Computed values

Al(C2H5)2F* → Al(C2H5)2* + F* on the Al-terminated D0₂₃ ZrAl3(110) surface
functional: rev-vdW-DF2
remark: a reactant or product has no intact minimum
Al-F separation at the saddle point for the dissociating bond: 3.25 Å
modulus of the imaginary harmonic frequency of the transition structure on a rigid slab: 81 cm⁻¹
net Bader charge of the adsorbate at the transition state: -1.42 e
zero-point vibrational energy correction to the forward reaction barrier: -0.02 eV

dissociation of Al(N(CH3)2)F2* into Al(N(CH3)2)F* and F* on Al-terminated NiAl(100)
functional: rev-vdW-DF2
Al-F separation at the saddle point for the dissociating bond: 3.02 Å
modulus of the imaginary harmonic frequency of the transition structure on a rigid slab: 58 cm⁻¹
net Bader charge of the adsorbate at the transition state: -1.62 e
zero-point vibrational energy correction to the forward reaction barrier: -0.02 eV